First-principles data

HSE06 gives SrPbCdO2ICl (Cm) a formation energy per atom of -1.6 eV atom⁻¹.
PET-OMat-S (machine-learned potential) gives orthorhombic ZrSi2CGe2 (Imm2) (ε_biax = -3% in the (100) plane) an energy difference ΔE with respect to the unstrained lattice of 16.41 meV/atom and a mean in-plane stress σ_∥ (positive = tensile) of -4.192 GPa.
LDA (VWN) gives orthorhombic Ba4SeTe3 (Cmmm) a theoretical energy gap of 1.5 eV.
r²SCAN predicts that orthorhombic SrCuGa2Sn (Imm2) has a λ of 0.508 and an electronic mean free path at T = 300 K of 8.112 nm.
r²SCAN predicts that NbMnFe (Imma) has a lowest optical phonon frequency at Γ (imaginary shown as negative) of 69.32 cm^-1.
GGA-PBEsol predicts that tetragonal Ag2Cu2TiS4 (I-42m) has an elastic stiffness c13 of 57.95 GPa, an elastic stiffness c33 of 106.6 GPa, an elastic stiffness c44 of 21.65 GPa, a Hill-averaged Poisson ratio of 0.337, an aggregate compressional wave velocity V_P of 4.657 km s⁻¹ and a shear sound speed (polycrystalline) of 2.311 km s⁻¹.
OFR2 predicts that rhombohedral Hf5Si (R32) has a density of states N(E) averaged over approximately E_F ± 0.2 eV of 0.635 states/eV per atom.
PBEsol on HSE06 bands with spin–orbit coupling predicts that hexagonal silver aluminate (P6_3/mmc) (sheared by +1.12% between the [11-20] and [0001] axes) has a direction-averaged μ_e at 300 K of 101.1 cm² V⁻¹ s⁻¹.
GGA-PBEsol predicts that cubic RbLi2As (Fm-3m) has a formation energy per atom of -0.4 eV atom⁻¹.
HSE06 predicts that tetragonal SrLa2Hg3 (P4/mmm) has a formation energy per atom of -0.6 eV atom⁻¹.
AM05 predicts that tetragonal Sr2Pd (I4/mmm) has a lowest optical phonon frequency at Γ (imaginary shown as negative) of 54.84 cm^-1.
GGA-PBEsol gives monoclinic Mg2HfS3O (Cm) (remark: without LO-TO splitting) a highest-frequency Γ mode without LO–TO splitting of 535 cm^-1.
LDA predicts that monoclinic Ba2SnGeO6 (P2_1) (remark: doubtful: it includes the strain energy of another functional's geometry) has a formation energy per atom of -2.5 eV atom⁻¹.
r²SCAN gives tetragonal Li2MgH4 (I4/mmm) a formation energy per atom of -0.2 eV atom⁻¹.
G0W0+BSE predicts that w-boron nitride (P6_3mc) (uniaxial strain ∥ [11-20]: -4.5%, transverse dimensions constant) has a BSE refractive index at 589 nm of 2.184. In the lab, unstrained BN (zinc blende, F-43m) shows a refractive index of 2.1 (300 K, infrared).
r2SCAN+D3(BJ) predicts that wurtzite-derived Zn2PN3 (uniaxially strained by -1% along [100]) has an average ε_∞ of 5.018 and a long-wavelength refractive index n_∞ averaged over polarisation directions of 2.240.
HSE06 gives hexagonal HgP2 (P6_3/mmc) (remark: doubtful: it relaxed to a cell whose proportions differ from the given one's by over 8%; without LO-TO splitting) a highest-frequency Γ mode without LO–TO splitting of 547 cm^-1.
SevenNet-l3i5 (machine-learned potential) gives V2Ir3Si (P4/mmm) a lowest optical phonon frequency at Γ (imaginary shown as negative) of 67.80 cm^-1.
LDA gives PbHg3S2Te2 (R3m) a theoretical energy gap of 0.0 eV.
GGA-PBEsol predicts that orthorhombic MgPtPdGe (Pmmm) has a theoretical energy gap of 0.0 eV.
HSE06 gives Ni2GaAl (P63/mmc) a theoretical energy gap of 0.0 eV.
HSE06 predicts that Rh (I4/mmm) has a density of states N(E) averaged over approximately E_F ± 0.2 eV of 0.729 states/eV per atom and a ⟨v_F⟩ of 10.31 10⁵ m/s.
WC gives NbAg5 (P4/mmm) a theoretical energy gap of 0.0 eV.
PBEsol+SOC predicts that rhombohedral KIrS2 (R3m) has a lowest optical phonon frequency at Γ (imaginary shown as negative) of 104.5 cm^-1.
r2SCAN+rVV10 gives orthorhombic ZnSnS2 (Pmc2_1) a bulk modulus B_0 of 20 GPa.
HSE06 gives Cu2Ga2SeTe3 (C2) (-2.4% biaxial strain in the (001) plane) a theoretical energy gap of 1.4 eV.
optB88-vdW predicts that BaMgCdSb2 (F222) has a maximum zone-centre vibrational frequency of the computational cell of 240.1 cm^-1 and a ΔE_mix vs. I4/mmm BaMg2Sb2 and I4/mmm BaCd2Sb2 of -11.89 meV/atom.
GFN1-xTB (tight binding) predicts that monoclinic SnSi7 (Cm) (ε_biax = +1.6% in the (001) plane) has an energy difference ΔE with respect to the unstrained lattice of 5.002 meV/atom and a mean in-plane stress σ_∥ (positive = tensile) of 2.143 GPa.
GGA-PBEsol predicts that HgZn5Te6 (C222) has a lowest optical phonon frequency at Γ (imaginary shown as negative) of 33.60 cm^-1.
GGA-PBEsol gives RbMgN3O6 (R3) a theoretical E_g (direct) of 2.653 eV.
GGA-PBEsol predicts that rhombohedral Pb2Sn2SeTe3 (R-3m) (remark: without LO-TO splitting) has a highest-frequency Γ mode without LO–TO splitting of 133 cm^-1.
r2SCAN+D3(BJ) gives orthorhombic TaWV2S8 (Pmm2) a V/N of 18 Å3/atom.